First-principles data

| crystal | system | method | remark | thermodynamic energy threshold E_thr at 0 K [eV] |
|---|---|---|---|---|
| reaction IrCl(CO)(g) + e⁻ → Ir(CO)⁺(g) + Cl(g) + 2e⁻ | - | ωB97M-V//ωB97X-D3(BJ) | not checked against measurements | 11.91 |
| reaction TaI5(g) + e⁻ → TaI4⁺(g) + I(g) + 2e⁻ | - | PBE0-D3(BJ)//ωB97X-D3(BJ) | not checked against measurements | 8.66 |
| gas-phase dissociative electron attachment e⁻ + TaF5(py) → TaF4(py)⁻ + F | py: pyridine | B2GP-PLYP-D3(BJ)//ωB97X-D3(BJ) | not checked against measurements; a ground state's spin is unsure | 5.39 |
| gas-phase dissociative ionization e⁻ + SiMe(OMe)2 → Si(OMe)2 + CH3⁺ + 2 e⁻ | - | B2GP-PLYP-D3(BJ)//ωB97X-D3(BJ) | not checked against measurements | 11.43 |
| gas-phase dissociative electron attachment e⁻ + AlF3(OMe2) → AlF2(OMe2)⁻ (as loosely held pieces) + F | - | B2GP-PLYP-D3(BJ)//ωB97X-D3(BJ) | not checked against measurements | 5.99 |
| gas-phase dissociative ionization e⁻ + In(EtCp)Me2 → In(EtCp)Me + CH3⁺ + 2 e⁻ | - | ωB97M-V//ωB97X-D3(BJ) | not checked against measurements | 12.31 |
| reaction ReO3H(g) + e⁻ → H⁺(g) + ReO3⁻(g) + e⁻ | - | r²SCAN-D4//ωB97X-D3(BJ) | not checked against measurements | 13.82 |
| gas-phase dissociative electron attachment e⁻ + InMe(SH) → In(SH)⁻ + CH3 | - | CCSD(T)//ωB97X-D3(BJ) | not checked against measurements | 0.31 |
| electron-induced cleavage of a free Si2H5(NiPr2) molecule into neutral NiPr2, the Si2H5⁺ fragment ion and 2 outgoing electrons | parent molecule: (diisopropylamino)disilane | r²SCAN-D4//ωB97X-D3(BJ) | not checked against measurements | 11.10 |
| the gas-phase ion-pair formation e⁻ + InCl(NEtMe) → In(NEtMe)⁺ + Cl⁻ + e⁻ | - | B2GP-PLYP-D3(BJ)//ωB97X-D3(BJ) | not checked against measurements | 5.67 |
| the gas-phase dissociative electron attachment e⁻ + Si(OMe)3(O2CH) → Si(OMe)2(O2CH) + OCH3⁻ | - | r²SCAN-D4//ωB97X-D3(BJ) | not checked against measurements | 3.31 |
| reaction HfF3(OH)(g) + e⁻ → HfF3(g) + OH⁻(g) | - | B2GP-PLYP-D3(BJ)//ωB97X-D3(BJ) | not checked against measurements | 4.06 |